Simulation summary

When a single Ni adatom at an A step (with a square microfacet) of Rh(111) is calculated with RPBE (remark: the same calculation in r2SCAN+rVV10 missed its lab check on metal adatoms), the E$_{ad}$ at the lower side of the step edge (isolated-atom reference, negative = stable) is -4.034 eV.
When a single Hf adatom at an A step (with a square microfacet) of Pt(111) is calculated with PBEsol (remark: the same calculation in r2SCAN+rVV10 missed its lab check on metal adatoms; the adatom is metastable, as it's lower once it enters or rearranges the surface), the E$_{ad}$ at the lower side of the step edge (isolated-atom reference, negative = stable) is -10.129 eV.
When a single Ni adatom at an A step (with a square microfacet) of Ir(111) is calculated with RPBE (remark: the same calculation in r2SCAN+rVV10 missed its lab check on metal adatoms; functionals disagree on its spin), the E$_{ad}$ at the lower side of the step edge (isolated-atom reference, negative = stable) is -4.445 eV.